Simulation summary

1. monoclinic HfO2 [P21/c, no. 14], aluminum replacing hafnium complexed with an interstitial hydrogen atom, charge -1, spin 1/2, about C1 symmetry, nucleus: Al with 6 O at 1.87 to 2.13 Å, part of the defect, 4.24 Å from the atom with the most spin: HSE06 (remark: this charge is never the stable one; the isotropic part lacks core polarization) isotropic ²⁷Al hyperfine coupling a 0.54 MHz, axial ²⁷Al hyperfine coupling b (A∥ = a + 2b) 0.11 MHz
2. bcc Nb, V_Nb-mediated Mn_Nb diffusion, path: the lowest for long-range travel: PBEsol (remark: an unconfirmed saddle; this method missed its lab check) lowest principal value of the saddle's elastic dipole less the ground state's orientation average (positive if it expands the crystal) 0.6 eV, middle principal value of the saddle's elastic dipole less the ground state's orientation average (positive if it expands the crystal) 6.9 eV, highest principal value of the saddle's elastic dipole less the ground state's orientation average (positive if it expands the crystal) 6.9 eV
3. lone W adatom on an Mg-doped W(110) surface (1/4 of top-layer sites substituted): PBEsol (remark: the same calculation in r2SCAN+rVV10 missed its lab check on metal adatoms; the added element's arrangement is assumed) adsorption energy from the free atom (negative if bound) -7.873 eV
4. an adlayer of CO on Al/Rh-terminated RhAl(110), 1.01 nm² cell: rev-vdW-DF2 (remark: a forced packing, past saturation) work function (12.9 per nm²) 5.45 eV, mean Bader charge per adsorbate (12.9 per nm²) -0.26 e, work function (13.8 per nm²) 5.52 eV, mean Bader charge per adsorbate (13.8 per nm²) -0.27 e, work function (15.8 per nm²) 5.57 eV, mean Bader charge per adsorbate (15.8 per nm²) -0.29 e
5. ZrIrSi [Pnma, no. 62], r2SCAN-optimized geometry with lattice parameters b < a < c: HSE06 mean Fermi velocity 3.65 ×10⁵ m/s
6. pair of neutral Ge and Xe atoms in vacuum, CM-frame energies, classical scattering off the repulsive wall of the lowest electronic state found: scalar-relativistic Hartree-Fock (remark: not checked against measurements) momentum-transfer cross section (at 100 eV) 5.16 Å², momentum-transfer cross section (at 300 eV) 3.12 Å², momentum-transfer cross section (at 1000 eV) 1.72 Å², momentum-transfer cross section (at 3000 eV) 0.894 Å²
7. HNMe2 adsorbed on amorphous Al2O3 with 7.2 OH per nm², coverage 0.90 per nm², intact: RPA+rSE@PBEsol//r2SCAN+rVV10 (remark: not checked against measurements; one small patch, and a learned potential made the glass; the surface is metastable, as it has a lower form) adsorption energy (negative if bound) -1.53 eV
8. pristine (0001) facet of Co, ordered monolayer of the phosphonic acid C12H27O3P (R-PO(OH)2 → RPO3* + H2, R = dodecyl), packing density 4.76 molecules/nm², 1 per supercell: rev-vdW-DF2 number of gauche bonds in the tails 0 per cell, mean number of bonds to the surface 6 per molecule, mean bond length from the molecule's O to the surface's Co 2.10 Å
9. amorphous InGaZnO_x (In/Ga/Zn molar ratio 1/3/6), O atom (neighbours Zn at 1.90 Å (which has 5 O), Zn at 1.91 Å (4 O), Zn at 1.97 Å (4 O), Zn at 2.02 Å (4 O)), defect-free, quenched sample 4, rearranged to a lower-energy structure, broadened by 1 eV, energy axis aligned to the experimental ZnO peak: r2SCAN with half a core hole (remark: not checked against measurements; a learned potential made the glass) peak cross-section of the O K-edge absorption (1st of 3 peaks) 0.87 Mb, peak cross-section of the O K-edge absorption (2nd of 3 peaks) 1.34 Mb, peak cross-section of the O K-edge absorption (3rd of 3 peaks) 0.57 Mb
10. dried amorphous SiO2 surface with strained, exposed Si and a free OH density of 1.4 nm⁻², C atom (bonded to 2 H, C and S) of intact adsorbed BuSH, 0.69 nm⁻² coverage: r2SCAN ΔSCF on r2SCAN+rVV10 geometries (remark: not checked against measurements; one small patch, and a learned potential made the glass; the surface is metastable, as it has a lower form) core-level C 1s binding-energy shift (relative to C bonded to 2 H, C and S in gaseous BuSH) 0.87 eV, initial-state part of the C 1s shift (relative to C bonded to 2 H, C and S in gaseous BuSH) 1.72 eV, final-state (screening) part of the C 1s shift (relative to C bonded to 2 H, C and S in gaseous BuSH) -0.85 eV
11. the bcc W(110) / one sheet of graphene / bcc W(110) junction, listed from the bottom up, matched at 8:11:8 surface cells, strained by up to 2%, each crystal's close-packed rows turned from the last one's by 11° then 11°, taking the sheet's zigzag rows: rev-vdW-DF2 (remark: the same calculation in r2SCAN missed its lab check; an idealized interface; a layer is distorted or partly rebuilt) work of adhesion (between the graphene and the upper W) 1.21 J/m²
12. zinc-blende InP [F-43m, no. 216], gallium replacing indium, charge state q = 0: PBEsol (partly with r2SCAN force constants) + T-matrix and Boltzmann transport (remark: the same calculation in r2SCAN missed its lab check) lattice thermal conductivity at 300 K (1e17 defects/cm³) 51.1 W/(m K), lattice thermal conductivity at 300 K (1e18 defects/cm³) 50.7 W/(m K), lattice thermal conductivity at 300 K (1e19 defects/cm³) 47.4 W/(m K), lattice thermal conductivity at 300 K (1e20 defects/cm³) 32.7 W/(m K), lattice thermal conductivity at 300 K (1e21 defects/cm³) 15.4 W/(m K)
13. the reaction 2 Al(C2H5)3(g) + 1/2 [Cu(Me-amd)]2(g) → CuAl2(s) + CH3CHNCH3(g) + 6 C2H4(g) + HCN(g) + 7/2 H2(g), Me-amd: N,N'-dimethylacetamidinate: RPBE//rev-vdW-DF2 (remark: this method missed its lab check, putting depositions too far uphill) electronic reaction energy 5.16 eV, reaction free energy with each gas at 1 bar (200 °C) -1.69 eV, reaction free energy with each gas at 1 bar (300 °C) -2.89 eV, reaction free energy with each gas at 1 bar (400 °C) -4.08 eV
14. amorphous indium gallium oxide with an atomic In:Ga ratio of 1:5, Ga atom (neighbours O at 1.80, 1.83, 1.93 and 1.96 Å; nearest metal Ga at 2.91 Å; 2.04 Å from the defect) at an O vacancy (charge +2; the missing O was bonded to 3 Ga; nearest metals Ga at 2.0 Å, Ga at 2.2 Å, Ga at 2.3 Å, Ga at 3.2 Å and Ga at 3.9 Å): HSE06 on r2SCAN geometries (remark: such values missed their lab check; a learned potential made the glass) quadrupole coupling C_Q of ⁷¹Ga 35.7 MHz, field-gradient asymmetry η 0.74
15. second transition state in the aqueous cleavage of the Ge-Ge bond of GeH2(GeH3)-GeH3 (a cluster model of germanium) by NH2O⁻, 3 further explicit waters, etchant at 1 mol/L, direct path with no adduct; at this point: H transfer: ωB97M-V/SMD//B3LYP-D4 intrinsic atomic orbital charge on the central Ge 0.68 e, intrinsic atomic orbital charge on the leaving Ge -0.02 e
16. the reaction Ru(CO)2* → Ru(CO)* + CO* on Ru(0001) precovered with 11.8 O per nm², 1.02 nm² cell: harmonic transition-state theory on RPBE//rev-vdW-DF2 (remark: the barrier may be too high, as the path starts above the reactants' lowest state; the saddle has no imaginary mode on a rigid slab; the barrier may be too low, as DFT didn't follow the whole path) log10 of the forward rate constant in s⁻¹ (200 °C) 2.0, log10 of the forward rate constant in s⁻¹ (300 °C) 3.8, log10 of the forward rate constant in s⁻¹ (400 °C) 5.1, log10 of the backward rate constant in s⁻¹ (300 °C, per site at unit coverages) 1.9
17. low-density a-InGaZnO4 model with ρ = 5.53 g·cm⁻³, H atom (neighbours Ga at 1.68 Å (which has 4 O), In at 2.03 Å (5 O); nearest O at 2.43 and 2.51 Å) at an O vacancy holding one H (charge +1; as H on metal; the missing O was bonded to 3 In and 1 Ga; nearest metals Ga at 1.9 Å, In at 2.3 Å, In at 2.4 Å, In at 2.5 Å and In at 3.0 Å): r2SCAN (remark: such values missed their lab check, which had only other elements; a learned potential made the glass) quadrupole coupling C_Q of ²H 0.044 MHz, field-gradient asymmetry η 0.67
18. clean (110) surface of molybdenum, reaction MoCl5 → MoCl4* + Cl* at a full inhibitor layer of ethanethiol (bound by EtSH → C2H5S* + ½ H2; 5.9 per nm²), slab cell with a surface area of 1.54 nm²: r2SCAN+rVV10 (remark: the inhibitors move aside, over an unknown barrier) Bader charge of the reacting Cl atom at the transition state -0.62 e
19. the gas-phase dissociative electron attachment e⁻ + Re(O)Me → ReO⁻ + CH3: ωB97M-V//ωB97X-D3(BJ) (remark: not checked against measurements) thermochemical threshold energy at 0 K 1.71 eV
20. TiAlN2 [I41/amd, no. 141], manganese replacing titanium, chemically ordered alloy: RPBE on r2SCAN geometries magnetic moment of Mn 2.87 μB
21. gaseous Co(NMe2)⁺, quartet, cation of: (dimethylamido)cobalt: B2GP-PLYP-D3(BJ)//ωB97X-D3(BJ) (remark: the doublet is spin-contaminated, so the true gap may differ much) electronic energy of the doublet relative to the quartet 0.29 eV
22. w-BN with a 180° domain wall on (10-10), zigzag-type domain wall, IDB* configuration, strained biaxially by -4% transverse to the polar axis: r2SCAN+rVV10 mean bond length of B (inside a domain) 1.525 Å, mean bond length of B (at the wall) 1.518 Å, mean bond length of B (at the moving wall's transition state) 1.507 Å
23. V_O with added N near the a-SiO2/a-InGaZnO4 interface (model 2), in the amorphous SiO2, 0.5 Å away from interface 2: TASK (remark: one site in one model; includes a wider rearrangement of the stack; the same calculation in HSE06 missed its lab check) transition level above valence band of amorphous InGaZnO4 (+3/+2) 0.74 eV, transition level above valence band of amorphous InGaZnO4 (0/-1) 1.38 eV
24. RuAl [Pm-3m, no. 221], unsupported nanowire of diameter 0.95 nm with its axis along [100], made, 16 atoms/cell, cell formula Al8Ru8: RPBE on rescaled r2SCAN geometries (remark: not checked against measurements) excess energy over the bulk crystal (0 K) 0.835 eV/atom, excess energy per nominal surface area (0 K) 2.34 J/m²
25. amorphous In-Zn oxide (In:Zn = 1:3), O atom (bonded to 2 In and 2 Zn at 1.99 to 2.30 Å), defect-free, quenched sample 4: r2SCAN with semicore states (remark: such values missed their lab check; a learned potential made the glass) quadrupole coupling C_Q of ¹⁷O 1.88 MHz
26. TiCl4 adsorbed on a freestanding MoS2 monolayer with one S vacancy per 16 top-layer S sites, intact molecule, surface coverage 0.72 nm^-2: r2SCAN+rVV10 deformation energy of the surface 0.00 eV, deformation energy of the adsorbate 0.00 eV, interaction energy of the deformed adsorbate and surface -0.48 eV, nonlocal dispersion term of the adsorption energy -0.35 eV, zero-point energy change on adsorption 0.01 eV, highest harmonic wavenumber of the adsorbate 499 cm-1
27. scandium-doped wurtzite GaN, 50% of cation sites, column-ordered along the c direction, σ = 0, Ga24Sc24N48 supercell: r2SCAN (remark: not checked against measurements) static permittivity perpendicular to c (at fixed strain) 11.19, static permittivity along c (at fixed strain) 14.37
28. Si-I, interstitial aluminum atom, total magnetic moment 1 μB for q = +2 and 0 μB for q = +1: HSE06 transition level above valence band (+2/+1) 0.20 eV, transition level below conduction band (+2/+1) 0.94 eV; vs lab value: Si (Fd-3m): defect level above the valence band = 0.17 eV (for Al, interstitial Al, double donor, second donor level (+/++))
29. Ir(111)-(2×2) with 0.25 ML of O in fcc sites, O atom (bonded to Ru, and to Ir of the surface; one of 3 alike) of intact adsorbed RuO4, 0.98 nm⁻² coverage: RPBE ΔSCF on r2SCAN+rVV10 geometries (remark: its lab check passed, but had no case like this; a bond of the surface opens) core-level O 1s binding energy (from the Fermi level, calibrated to one measured line) 529.75 eV
30. gaseous HfCl2(OMe)2, name: dichlorodimethoxohafnium: binary-encounter-Bethe (BEB) theory on Hartree-Fock orbitals with an ωB97M-V threshold (remark: not checked against measurements; Hartree-Fock's electronic state may differ from DFT's) total electron-impact ionization cross section at 100 eV 17.8 Å², total electron-impact ionization cross section at 200 eV 14.4 Å², total electron-impact ionization cross section at 500 eV 8.57 Å², total electron-impact ionization cross section at 1000 eV 5.22 Å²
31. bixbyite In2O3 [Ia-3], Mg on In's site next to a vacancy of O, in its lowest form at each charge: r2SCAN (remark: not checked against measurements) relaxation volume (charge +1, Fermi level at the valence band top) -2.0 Å³, relaxation volume (charge +1, Fermi level at the conduction band bottom) 3.4 Å³, slope of the formation energy with tensile biaxial strain in the (001) plane (charge +1, Fermi level at the valence band top, minimum over orientations) 19 meV/%, slope of the formation energy with tensile biaxial strain in the (001) plane (charge +1, Fermi level at the valence band top, maximum over orientations) 24 meV/%, slope of the formation energy with tensile strain under uniaxial stress along [110] (charge +1, Fermi level at the valence band top, minimum over orientations) -17 meV/%, slope of the formation energy with tensile strain under uniaxial stress along [110] (charge +1, Fermi level at the valence band top, maximum over orientations) 30 meV/%
32. gas-phase dissociative ionization e⁻ + EtNH2 → CH3CHNH2⁺ + H + 2 e⁻, parent molecule: ethylamine: ωB97M-V//ωB97X-D3(BJ) thermochemical threshold energy at 0 K 9.47 eV